Computed values

Crystal, Case, Functional, Result
3C-SiC(001)-2×1 with H on all other surface sites, "reaction SiCl4(g) → SiCl3* + Cl* (dissociative adsorption) at the two atoms of one dimer (bare Si and bare Si), cell cross-section 1.52 nm² parallel to the surface", r²SCAN+rVV10, Si-Si distance at the transition state (a bond that the reaction forms) 3.46 Å; Cl-Si distance at the transition state (a bond that the reaction forms) 2.33 Å; Si-Cl distance at the transition state (a bond that the reaction breaks) 2.19 Å; lower bound on the transition state's imaginary frequency 107 cm-1
otherwise H-covered Si(110), "reaction SiH3CH3(g) → SiH3* + CH3* (dissociative adsorption) at two top atoms that face each other across a trough (bare Si and bare Si), 1.25 nm² cell", r²SCAN+rVV10, Si-Si distance at the transition state (a bond that the reaction forms) 3.01 Å; C-Si distance at the transition state (a bond that the reaction forms) 2.14 Å; Si-C distance at the transition state (a bond that the reaction breaks) 2.07 Å; lower bound on the transition state's imaginary frequency 311 cm-1